DFT results

Fluorine at the carbon position (FC) in B4C (Cm, No. 8) (on the 2a site with 4 B neighbours at a mean 1.56 Å, in the growth that favours it most, with chemical potentials relative to the elements of -4 eV for F and -0.55 eV for C) was studied in r²SCAN with HSE06 band edges (remark: not checked against measurements), where its E_f(q = +2, EF = E_VBM) equals 3.09 eV, its E_f(q = +1, EF = E_VBM) equals 2.94 eV, its E_f(q = 0, EF = E_VBM) equals 4.79 eV, its E_f(q = -1, EF = E_VBM) equals 6.60 eV and its E_form (EF at midgap) equals 4.70 eV.
The reaction O-[C3H9Si]* + HfCl4 → O-HfCl3* + [C3H9Si]Cl at a full inhibitor layer of (dimethylamino)trimethylsilane (bound by SiMe3(NMe2) + H* → SiC3H9* + C2H7N; 2.7 per nm²), less one molecule per cell, on amorphous WO3 slab with a surface OH density of 4.1 per nm², modeling the native oxide on tungsten (1.46 nm² cell, gas at 10 Pa) was studied in transition-state theory on HSE06-D3(BJ)//r²SCAN+rVV10 (remark: not checked against measurements; one patch of a glass that a learned potential made; with estimated vibrations), where its log10[k(250 °C)/s⁻¹] for the adsorbed precursor state reacting equals -9.3.
An O atom (neighbours Ga at 1.86 Å (which has 4 O), In at 2.20 Å (5 O), In at 2.32 Å (5 O), In at 2.43 Å (5 O); 2.75 Å from the defect) at an O vacancy holding one H (charge +1; as H on metal; the missing O was bonded to 1 In, 1 Ga and 1 Zn; nearest metals Zn at 1.8 Å, In at 2.0 Å, Ga at 2.8 Å, Zn at 3.0 Å and Zn at 3.3 Å) in low-density amorphous InGaZnO4 (5.24 g/cm³) was studied in LAK on r²SCAN geometries (remark: such values missed their lab check; a learned potential made the glass; the structure isn't a minimum in HSE06; the sign means little, as η is near 1), where its NQCC C_Q for ¹⁷O equals -3.19 MHz and its electric-field-gradient (EFG) asymmetry η equals 0.98.
Within PBE0-D3(BJ) on r²SCAN+rVV10 geometries, the reaction Si-Si + H2O → Si-OH + H-Si of one molecule with one Si-Si bond in non-crystalline SiC hydrogenated to 42 at.% H (cell formula Si40C44H60) (mean over 3 typical bonds) (remark: the same calculation in r2SCAN+rVV10 missed its lab check on reaction energies; the glass is a bond-switching model; many such bonds gave no path) is found to have an energy of reaction from the separated gas molecule and glass, negative when energetically favored of 0.15 eV.
K migration by the interstitial mechanism in diamond cubic Si (Fd-3m) (path: the lowest for long-range travel, charge +1) was studied in HSE06 hybrid DFT (remark: the same calculation in r2SCAN missed its lab check), where its lowest eigenvalue of the saddle-point elastic dipole tensor relative to the orientation-averaged ground state (positive for lattice expansion) equals -12.7 eV, its middle eigenvalue of ΔP = P_saddle − ⟨P_ground state⟩, with ⟨ ⟩ the average over orientations (positive for lattice expansion) equals 8.0 eV and its largest principal value of the saddle-point elastic dipole tensor relative to the orientationally averaged ground-state dipole tensor (positive for lattice expansion) equals 8.0 eV.
A Si atom (in a molecule with no bond to the surface; bonded to 3 O and C) of intact adsorbed Si(nPr)(OMe)3 on amorphous SiO2 with 4.1 OH per nm² (coverage 0.69 per nm²) was studied in HSE06 ΔSCF on r²SCAN+rVV10 geometries (remark: not checked against measurements; one small patch, and a learned potential made the glass; the surface is metastable, as it has a lower form), where its core-level Si 2p3/2 binding-energy shift (relative to Si bonded to 3 O and C in gaseous Si(nPr)(OMe)3) equals 0.32 eV.
C2H5(ads) → C2H4(ads) + H(ads) on the Cu(111) surface was studied in rev-vdW-DF2 (remark: this method missed its lab check), where its Ea from the adsorbed reactant equals 0.73 eV.
Within rev-vdW-DF2, the reaction Ru(tmm)(CO)3* → Ru(CH2C(CH)CH2)(CO)3* + H* on Ru/Si-terminated CsCl-type RuSi(110) (tmm: trimethylenemethane) (remark: this method missed its lab check; the barrier may be too low, as DFT didn't follow the whole path) is found to have an Ea from the adsorbed reactant of 0.90 eV and a transition-state energy relative to the gas-phase reactant of 0.43 eV.
Dy-doped polar orthorhombic Hf0.5Zr0.5O2 (Pca2₁) with Dy on 12.5% of cation sites and charge-compensating vacancies on 3.12% of O sites (stress-free, one quasi-random Hf14Zr14Dy4O62 cell, lowest unconstrained path found for polarization reversal in 32 formula units) was studied in r²SCAN+rVV10 (remark: 4f levels left out), where its average volume per cation in the transition-state structure equals 34.11 Å³ and its theoretical band-gap energy (at the transition state) equals 3.85 eV.
Within ωB97M-V//ωB97X-D3(BJ), gaseous Te(vinyl)2 (name: divinyltellurium) (remark: the ion is at best metastable) is found to have a C 2p character of the excess-electron orbital in the relaxed anion of 38 %, a Te 5p character of the excess-electron orbital in the relaxed anion of 32 %, a C 2s character of the excess-electron orbital in the relaxed anion of 11 %, a Te 5s character of the excess-electron orbital in the relaxed anion of 8 %, a H 1s character of the excess-electron orbital in the relaxed anion of 5 % and an excess-electron orbital weight outside the occupied free-atom shells (relaxed anion) of 6 %.
a free-standing (01-12) film of 8 cation layers cut from α (corundum, R-3c) Al2O3 (indexed on a 4.8 × 4.8 × 13.0 Å cell, with 2 H2O taken up on each face per 24 Å² cell) was studied in one-shot HSE06 on r²SCAN+rVV10 orbitals and geometries (remark: not checked against measurements; sensitive to the arrangement of H; the k-mesh can miss a band edge), where its ionisation energy I (mean of top and bottom faces) equals 7.57 eV, its EA (average of both surfaces) equals 0.70 eV and its theoretical band-gap energy (counting any surface states) equals 6.87 eV.
Within transition-state theory on r²SCAN+rVV10 (no better than guessing on published processes), the initial uptake of tetrakis(dimethylamido)hafnium after the inhibitor (dimethylamino)trimethylsilane (100 Pa; a full layer wherever it stays) on bare W(110) versus β-Si3N4(0001) with 6.0 OH and 6.0 NH per nm² (precursor at 10 Pa) (remark: this method missed its lab check on sticking probabilities; first steps on ideal surfaces, not a film's selectivity; the slab has a lower form; this approach missed its lab check on selectivity; uptake on W(110) may be too high; uptake on hydroxylated Si3N4 is rough) is found to have a log10 of the uptake rate ratio, W(110) versus hydroxyl-terminated Si3N4, 150 °C of 3.0, a log10 of the uptake rate ratio, W(110) versus hydroxyl-terminated Si3N4, 250 °C of 1.7 and a log10 of the uptake rate ratio, W(110) versus hydroxyl-terminated Si3N4, 350 °C of 0.8.
an O vacancy with 2 La substituting for 2 neighboring Hf near the a-HfO2/a-InGaZnO4 interface (0.0 Å into the amorphous HfO2 from interface 1) was studied in HSE06 hybrid DFT (remark: one site in one model), where its spin-only total magnetic moment of the supercell, charge state 0 equals 0.00 Bohr magnetons.
Within r2SCAN meta-GGA, a Zn atom (neighbours O at 1.89, 2.06 and 2.07 Å; nearest metal Zn at 2.64 Å; 1.95 Å from the defect) with the most spin in its sphere at an O vacancy (charge +1; the missing O was bonded to 4 Zn; nearest metals Zn at 1.9 Å, Zn at 2.0 Å, Zn at 2.8 Å, Zn at 2.9 Å and Zn at 3.2 Å) in a-InGaZnO (In:Ga:Zn = 1:3:6) (remark: not checked against measurements; a learned potential made the glass; the isotropic part lacks core polarization; this form is never the stable one in HSE06) is found to have a zinc-67 isotropic hyperfine constant of 382 MHz, a ⁶⁷Zn hyperfine tensor eigenvalue closest to zero of 370 MHz, an intermediate-magnitude principal value of the ⁶⁷Zn hyperfine tensor of 373 MHz and a principal value of A(⁶⁷Zn) with the largest magnitude of 403 MHz.
An ordered monolayer of the sulfonic acid C18H38O3S (R-SO3H → RSO3* + H*, R = octadecyl, H* on a surface anion) on bare monoclinic HfO2(001) was studied in BEEF-vdW on rev-vdW-DF2 geometries (remark: this kind of calculation missed its lab check; at one density or more, includes a rearrangement of the surface), where its most favorable packing density by energy per molecule (2.53 or 3.79) equals 2.53 molecules/nm².
Lanthanum at the gallium position (LaGa) in zinc-blende GaAs (F-43m, No. 216) (neutral, La relaxed off the site) was studied in GGA-PBEsol (remark: from a small supercell, whose images affect the defect strongly), where its smallest eigenvalue of the on-site force-constant matrix of La equals 3.3 eV/Å², its on-site force constant of La along the intermediate principal axis equals 12.0 eV/Å² and its largest eigenvalue of the on-site force-constant matrix of La equals 12.0 eV/Å².
The reaction butanal → C4H7O* + H* (by C-H scission) on clean Co(0001) (0.84 nm² cell) was studied in r²SCAN+rVV10, where its C–H separation at the saddle point for the bond that breaks equals 1.49 angstrom, its TS imaginary frequency (lower bound) equals 772 1/cm and its zero-point correction to the TS energy referenced to the separated reactants equals -0.12 eV.
perovskite BaTiO3 with 1 Ca for Ba in 8 formula units (stress-free, space group Cm, pseudocubic axes a ≤ b ≤ c) was studied in GGA-PBEsol (remark: the same calculation in PBEsol on the r2SCAN+rVV10 structure missed its lab check; functionals give different space groups), where its ε∞ along a equals 6.14, its ion-clamped dielectric constant along b equals 6.14 and its cc component of the high-frequency dielectric tensor ε∞ equals 5.77.
Within ωB97M-V/SMD//B3LYP-D4, the Ge(OH)3-H + H2O2 reaction (Ge–H oxidation, aqueous) (3 further explicit waters, etchant at 1 mol/L, multistep oxidation) (remark: this method missed its lab check; probably too high, as this functional overestimates saddles with a long O-O bond; ωB97M-V's barriers for Ge and SiGe are far above those from measured etch rates) is found to have a gas-phase electronic contribution to the activation free energy at 25 °C of 27.9 kJ/mol, a continuum solvation contribution to the Gibbs energy of activation at 25 °C of 52.1 kJ/mol, a ZPE contribution to ΔG‡ at 25 °C of 4.5 kJ/mol, a thermal correction to ΔH‡ at 25 °C (ZPE not included) of -3.9 kJ/mol and a -TΔS term in the Gibbs free energy barrier at 25 °C of 59.3 kJ/mol.
Within optB88-vdW//r²SCAN+rVV10, the reaction [C2F3O2]* + HfCp(NMe2)3 → NMe2* + [C2F3O2]Hf(C5H5)(NMe2)2* (HfCp(NMe2)3 = (cyclopentadienyl)tris(dimethylamido)hafnium) at a full inhibitor layer of CF3COOH (bound by CF3COOH → C2O2F3* + ½ H2; 6.3 per nm²) on clean Ru(0001) (1.57 nm² cell) (remark: not checked against measurements; a surface atom is drawn up, over an unknown barrier; from a constrained structure, not a true saddle; its electronic state is in doubt) is found to have an apparent activation energy relative to the separated reactants of 7.15 eV.
Within r²SCAN on HSE06 geometries, the carbon–hydrogen complex (C(Si)–H(i)) in β-Si3N4 (charge 0, spin 1/2, about Cs symmetry, nucleus: Si with 4 N at 1.72 to 1.77 Å, 2.72 Å from the atom with the most spin, mean of 2 alike) (remark: this charge is never the stable one; the isotropic part lacks core polarization) is found to have an isotropic hyperfine interaction with the ²⁹Si nucleus of -28.3 MHz and an anisotropic HF interaction constant b for ²⁹Si (defined by A∥ = a + 2b) of -1.90 MHz.
Within RPBE on rescaled r²SCAN geometries, an unsupported 0.48-nm-thick nanosheet with (111) faces, made of Nb (Im-3m, No. 229) (5 atomic layers, 300 K, current along [1-21]) (remark: not checked against measurements) is found to have a G_ball/W of 3.95 G₀/nm, a G_ballistic/A of 0.635 ×10¹⁵ S/m², a Sharvin conductance per unit area relative to the bulk value of 0.344 and a ratio of electrical conductivity to that of the bulk for a common constant relaxation time of 0.199.
CH2NH2* dissociation to CH2NH* + H* on the (110) face of the γ phase of TiAl, Al-terminated was studied in r²SCAN+rVV10//rev-vdW-DF2 (remark: not checked against measurements; the slab's lower magnetic state isn't used), where its ΔE of reaction with adsorbates at infinite separation equals -0.42 eV.
Within B2GP-PLYP-D3(BJ)//ωB97X-D3(BJ), the gas-phase dissociation Si(iBu)Cl2 → Si(iBu)Cl + Cl (remark: not checked against measurements) is found to have an energy required to break the bond at T = 0 K of 3.41 eV.
H3PO4-assisted hydrolysis of the Si–N bond in the silicon nitride cluster model SiF3-NH2 in aqueous solution (3 further explicit waters, etchant at 1 mol/L, associative path) was studied in ωB97M-V/SMD//B3LYP-D4 (remark: this method missed its lab check), where its electronic energy of the reactant complex relative to the isolated reactants equals -33.5 kJ/mol, its electronic energy of INT1 (adduct) relative to the isolated reactants equals -44.9 kJ/mol, its ΔE(TS2, 2 H transfers) relative to separated reactants equals -41.8 kJ/mol, its ΔE_elec of INT2 (adduct) vs. separated reactants equals -112.8 kJ/mol, its electronic energy ΔE of the third TS (rupture of the Si–N bond) measured from the isolated reactants equals -55.8 kJ/mol and its Eel(product complex) − Eel(separated reactants) equals -140.0 kJ/mol.
gaseous Rh(CO)(NO)⁻ (doublet, anion of: carbonyl(nitrosyl)rhodium) was studied in ωB97X-D3(BJ), where its charge on the Rh atom from Hirshfeld population analysis (HPA) equals -0.16 e, its sum of Hirshfeld atomic charges over the CO ligand equals -0.39 e, its Hirshfeld charge on the nitrosyl ligand equals -0.45 e, its Hirshfeld spin population on the Rh atom equals -0.28, its sum of Hirshfeld spin populations on C and O of the carbonyl ligand equals 0.10 and its Hirshfeld spin population on the nitrosyl ligand equals 1.18.
Within PBE0-D3(BJ)//ωB97X-D3(BJ), the gas-phase ion-pair formation e⁻ + Si2H5 → SiH2⁻ + SiH3⁺ + e⁻ (remark: not checked against measurements) is found to have a thermochemical onset at 0 K of 9.58 eV.
Within optB88-vdW//rev-vdW-DF2, the reaction AlCl4* → AlCl3* + Cl* on Al/Ni-terminated NiAl(110) (remark: this method puts whole depositions too far uphill) is found to have a ΔE of reaction with adsorbates at infinite separation of -0.30 eV.
the gas-phase dissociative electron attachment e⁻ + Ru(allyl)Br(CO)3 → Ru(allyl)(CO)3 + Br⁻ was studied in PBE0-D3(BJ)//ωB97X-D3(BJ) (remark: not checked against measurements), where its thermochemical onset at 0 K equals -0.31 eV.
gaseous TiHCl2 (name: dichlorohydridotitanium) was studied in ωB97X-D3(BJ), where its Ti–H interatomic distance equals 1.712 angstrom, its distance from the titanium centre to a ligand chlorine atom equals 2.199 angstrom, its Cl–Ti–Cl interatomic angle equals 128 deg and its ∠Cl–Ti–H equals 116 deg.
SiCl3 on the Si-terminated (110) surface of Mo5Si3 was studied in RPBE//rev-vdW-DF2 (remark: the same calculation in rev-vdW-DF2 missed its lab check; some starts fell apart, so it may be short-lived), where its E_form (ref. HCl(g), SiH4(g), H2(g)) equals -2.25 eV.
Within HSE06 hybrid DFT, N on B's site in BN (F-43m) (in its lowest form at each charge) (remark: not checked against measurements) is found to have a diagonal component of the isotropic elastic dipole tensor, P11 = P22 = P33 (charge state +2, EF at VBM, positive for lattice expansion) of -0.3 eV.